GGA-PBEsol gives the C interstitial in α-Al2O3 (R-3c, No. 167) (charge state -2) a distance between C and its 3rd closest Al neighbor of 1.98 Å, a spring constant for stretching between carbon and the 3rd closest aluminum atom of 8.4 eV/Å², a 4th shortest C–Al interatomic distance of 1.98 Å and a bond-stretching force constant k between C and its 4th closest Al atom of 7.0 eV/Å².